Simulation summary

At the r2SCAN meta-GGA level, the (Sr(Zr)–F(i)) defect complex in baddeleyite (zirconia) (defect charge of -3) shows a Bader charge of O (one atom 2.1 Å from the defect's centre) of -1.28 e, a Bader charge of O (one atom 2.2 Å from the defect's centre) of -1.27 e, a Bader charge of O (one atom 2.7 Å from the defect's centre, the lower in value of 2 sorts there) of -1.36 e, a Bader charge of O (one atom 2.7 Å from the defect's centre, the higher in value of 2 sorts there) of -1.29 e, a Bader charge of Zr (one atom 2.8 Å from the defect's centre) of 2.64 e and a Bader charge of O (one atom 2.9 Å from the defect's centre) of -1.30 e.

At the DFT (PBEsol) level, an α-In2Se3-type monolayer of AlGaSe3 (Se-Al-Se-Ga-Se from the bottom) (the polar form is the one with its fourfold metal below, in a form with the polarity reversed, on its own relaxed lattice) (remark: not checked against measurements) shows an energy relative to the polar form of -391.78 meV per 5-atom cell.